* tetragonal Cu1 Ni1 Zn2 (P4/mmm): r²SCAN modulus of rigidity 44.1 GPa, Young's modulus 120 GPa
* Mg5Ag (P-6m2): r²SCAN ρ$_{calc}$ 3.00 g/cm3, energy relative to the most stable decomposition products 58 meV atom⁻¹, cohesive energy E$_c$ 1.94 eV/atom, total density of states (TDOS) at E$_F$ 0.26 per eV per atom